DFT results

SrIn5Sn2 (I4/mmm, #139), wavelength: 532, thickness: 10 / PBEsol / lowest plasma energy Ep over electric-field directions 6.20 eV / reflectance R at λ = 532 nm 84 % / plasmonic quality factor −ε1/ε2 at 532 nm 1.96 / L* 93 / a* (redness/greenness) 0.00 / yellowness (b*) 1
NaBr2 (I4/mmm, #139) / r²SCAN+rVV10 / lowest plasma energy Ep over electric-field directions 0.22 eV / total solar absorptance of a smooth, flat surface 63 % / plasmonic quality factor −ε1/ε2 at 633 nm 10.17 / reflectance R at λ = 633 nm 37 % / visible light transmittance of a 10 nm thick film 96 %
LiPtBi (F-43m, #216), wavelength: 450, thickness: 10 / r2SCAN / lowest plasma energy Ep over electric-field directions 6.49 eV / reflectance R at λ = 450 nm 33 % / plasmonic quality factor −ε1/ε2 at 450 nm 0.04 / L* 84 / a* (redness/greenness) 2 / yellowness (b*) 30
gamma′-Cu3Al / r2SCAN / lowest plasma energy Ep over electric-field directions 7.58 eV
RbZn2Bi2 (I4/mmm) / r²SCAN+rVV10 / lowest plasma energy Ep over electric-field directions 0.68 eV / total solar absorptance of a smooth, flat surface 55 % / plasmonic quality factor −ε1/ε2 at 1550 nm 3.16 / reflectance R at λ = 1550 nm 74 % / reflectance contrast between polarisations at 1550 nm 60 points
Lu3B2N3 (Cmmm, #65) / r2SCAN / lowest plasma energy Ep over electric-field directions 1.70 eV / total solar absorptance of a smooth, flat surface 64 % / plasmonic quality factor −ε1/ε2 at 633 nm 0.00 / reflectance R at λ = 633 nm 17 % / luminous transmittance in daylight (10 nm film) 73 %
LiTlI (P4/nmm, #129), wavelength: 633, thickness: 10 / r2SCAN / lowest plasma energy Ep over electric-field directions 0.03 eV / energy width ΔE of the transparent range above the lowest plasmon resonance 0.00 eV / reflectance R at λ = 633 nm 54 % / plasmonic quality factor −ε1/ε2 at 633 nm 0.00 / L* 72 / a* (redness/greenness) 18
MgCuSn (F-43m, #216) / r2SCAN / lowest plasma energy Ep over electric-field directions 7.10 eV / total solar absorptance of a smooth, flat surface 32 % / plasmonic quality factor −ε1/ε2 at 250 nm 1.09 / reflectance R at λ = 250 nm 63 % / luminous transmittance in daylight (10 nm film) 69 % / reflectance contrast between polarisations at 250 nm 0 points
LiY2Ti2O5S2 (Immm) / r2SCAN / lowest plasma energy Ep over electric-field directions 0.27 eV / total solar absorptance of a smooth, flat surface 79 % / plasmonic quality factor −ε1/ε2 at 633 nm 0.00 / reflectance R at λ = 633 nm 13 % / luminous transmittance in daylight (10 nm film) 93 % / reflectance contrast between polarisations at 633 nm 3 points
PdGe (Pm-3m, #221) / r2SCAN / lowest plasma energy Ep over electric-field directions 7.93 eV / total solar absorptance of a smooth, flat surface 24 % / plasmonic quality factor −ε1/ε2 at 800 nm 1.99 / reflectance R at λ = 800 nm 87 % / luminous transmittance in daylight (10 nm film) 43 % / reflectance contrast between polarisations at 800 nm 0 points
Ti2CF2 (P-3m1, #164), wavelength: 633, thickness: 10 / PBEsol / lowest plasma energy Ep over electric-field directions 0.11 eV / reflectance R at λ = 633 nm 43 % / plasmonic quality factor −ε1/ε2 at 633 nm 0.00 / L* 66 / a* (redness/greenness) 1 / yellowness (b*) 15
Pb3Zn17S17 (P3m1, #156), wavelength: 555, thickness: 200 / PBEsol / lowest plasma energy Ep over electric-field directions 0.00 eV / Ep,mid/Ep,max of the three principal plasma energies 1 / reflectance R at λ = 555 nm 25 % / plasmonic quality factor −ε1/ε2 at 555 nm 0.00 / L* 56 / a* (redness/greenness) -1
Li2PdSn2 (P-3m1, #164), wavelength: 633, thickness: 10 / PBEsol / lowest plasma energy Ep over electric-field directions 3.35 eV / Ep,mid/Ep,max of the three principal plasma energies 1 / reflectance R at λ = 633 nm 58 % / plasmonic quality factor −ε1/ε2 at 633 nm 0.76 / L* 73 / a* (redness/greenness) 9
Sr2Pt2SiP (P-6m2), wavelength: 633, thickness: 10 / r2SCAN / lowest plasma energy Ep over electric-field directions 0.60 eV / reflectance R at λ = 633 nm 60 % / plasmonic quality factor −ε1/ε2 at 633 nm 0.95 / L* 81 / a* (redness/greenness) 0.00 / yellowness (b*) 4
TiNb2C (I4/mmm, #139), wavelength: 450, thickness: 10 / PBE / lowest plasma energy Ep over electric-field directions 3.34 eV / reflectance R at λ = 450 nm 53 % / plasmonic quality factor −ε1/ε2 at 450 nm 0.00 / L* 77 / a* (redness/greenness) 1 / yellowness (b*) -3
YCI (C2/m, #12) / r²SCAN+rVV10 / lowest plasma energy Ep over electric-field directions 0.58 eV / total solar absorptance of a smooth, flat surface 61 % / plasmonic quality factor −ε1/ε2 at 633 nm 0.00 / reflectance R at λ = 633 nm 33 % / reflectance contrast between polarisations at 633 nm 62 points / luminous transmittance in daylight (10 nm film) 87 %
LiMoO3 (R3c, #161) / r2SCAN / lowest plasma energy Ep over electric-field directions 4.39 eV / total solar absorptance of a smooth, flat surface 49 % / plasmonic quality factor −ε1/ε2 at 633 nm 0.70 / reflectance R at λ = 633 nm 34 % / luminous transmittance in daylight (10 nm film) 93 % / reflectance contrast between polarisations at 633 nm 45 points
TaNbS4 (P-6m2, #187) / r²SCAN+rVV10 / lowest plasma energy Ep over electric-field directions 1.20 eV / total solar absorptance of a smooth, flat surface 70 % / plasmonic quality factor −ε1/ε2 at 633 nm 0.00 / reflectance R at λ = 633 nm 29 %
ScNi (Pm-3m, #221), wavelength: 555, thickness: 10 / PBEsol / lowest plasma energy Ep over electric-field directions 6.46 eV / Ep,mid/Ep,max of the three principal plasma energies 1 / reflectance R at λ = 555 nm 38 % / plasmonic quality factor −ε1/ε2 at 555 nm 0.00 / L* 68 / a* (redness/greenness) -1
ScTiN2 (R-3m, #166) / r2SCAN / lowest plasma energy Ep over electric-field directions 3.05 eV / total solar absorptance of a smooth, flat surface 47 % / luminous transmittance in daylight (200 nm film) 1 % / Ep,mid/Ep,max of the three principal plasma energies 1
PdCu2 (I4/mmm), wavelength: 850, thickness: 10 / PBEsol / lowest plasma energy Ep over electric-field directions 6.44 eV / Ep,mid/Ep,max of the three principal plasma energies 0.92 / reflectance R at λ = 850 nm 73 % / plasmonic quality factor −ε1/ε2 at 850 nm 0.73 / L* 83 / a* (redness/greenness) 0.00
Hg3TaS2 (R3m, #160), wavelength: 633, thickness: 10 / r2SCAN / lowest plasma energy Ep over electric-field directions 1.83 eV / reflectance R at λ = 633 nm 38 % / plasmonic quality factor −ε1/ε2 at 633 nm 0.00 / L* 70 / a* (redness/greenness) -2 / yellowness (b*) -1
KTe (Cmcm, #63) / r²SCAN+rVV10 / lowest plasma energy Ep over electric-field directions 0.37 eV / total solar absorptance of a smooth, flat surface 76 % / plasmonic quality factor −ε1/ε2 at 633 nm 0.00 / reflectance R at λ = 633 nm 16 % / luminous transmittance in daylight (10 nm film) 63 % / reflectance contrast between polarisations at 633 nm 15 points
LiSnSb (F-43m, #216), wavelength: 250, thickness: 10 / PBEsol / lowest plasma energy Ep over electric-field directions 2.11 eV / Ep,mid/Ep,max of the three principal plasma energies 1 / energy width ΔE of the transparent range above the lowest plasmon resonance 0.00 eV / reflectance R at λ = 250 nm 39 % / plasmonic quality factor −ε1/ε2 at 250 nm 0.00 / L* 96
TiOF (Pmmn, #59) / r2SCAN / lowest plasma energy Ep over electric-field directions 0.54 eV / total solar absorptance of a smooth, flat surface 50 % / plasmonic quality factor −ε1/ε2 at 633 nm 0.38 / reflectance R at λ = 633 nm 57 % / luminous transmittance in daylight (10 nm film) 71 % / reflectance contrast between polarisations at 633 nm 63 points
CaPd2Sn (Fm-3m, #225), wavelength: 633, thickness: 10 / PBEsol / lowest plasma energy Ep over electric-field directions 6.33 eV / reflectance R at λ = 633 nm 65 % / plasmonic quality factor −ε1/ε2 at 633 nm 0.70 / L* 79 / a* (redness/greenness) 5 / yellowness (b*) 16
BaIn3Al (I4mm, #107), wavelength: 250, thickness: 10 / PBEsol / lowest plasma energy Ep over electric-field directions 2.62 eV / Ep,mid/Ep,max of the three principal plasma energies 1 / reflectance R at λ = 250 nm 65 % / plasmonic quality factor −ε1/ε2 at 250 nm 1.36 / L* 84 / a* (redness/greenness) 0.00
Y3ScS2Cl4 (P3m1, #156) / r²SCAN+rVV10 / lowest plasma energy Ep over electric-field directions 0.25 eV / total solar absorptance of a smooth, flat surface 45 % / plasmonic quality factor −ε1/ε2 at 633 nm 0.00 / reflectance R at λ = 633 nm 42 %
Pd4CuAl3 (Im-3m, #229), wavelength: 633, thickness: 10 / PBEsol / lowest plasma energy Ep over electric-field directions 6.29 eV / reflectance R at λ = 633 nm 64 % / plasmonic quality factor −ε1/ε2 at 633 nm 1.02 / L* 77 / a* (redness/greenness) 4 / yellowness (b*) 19
Li2Mg2In (R-3m, #166), wavelength: 250, thickness: 10 / PBE / lowest plasma energy Ep over electric-field directions 4.58 eV / reflectance R at λ = 250 nm 79 % / plasmonic quality factor −ε1/ε2 at 250 nm 3.22 / L* 90 / a* (redness/greenness) -2 / yellowness (b*) -2
Li3MgPd2Si2 (R3m, #160), wavelength: 633, thickness: 10 / PBEsol / lowest plasma energy Ep over electric-field directions 6.83 eV / energy width ΔE of the transparent range above the lowest plasmon resonance 0.00 eV / reflectance R at λ = 633 nm 84 % / plasmonic quality factor −ε1/ε2 at 633 nm 3.65 / L* 80 / a* (redness/greenness) 15
Ca2AuIn (Fm-3m, #225), wavelength: 633, thickness: 10 / PBE / lowest plasma energy Ep over electric-field directions 6.12 eV / reflectance R at λ = 633 nm 58 % / plasmonic quality factor −ε1/ε2 at 633 nm 0.71 / L* 78 / a* (redness/greenness) 3 / yellowness (b*) 2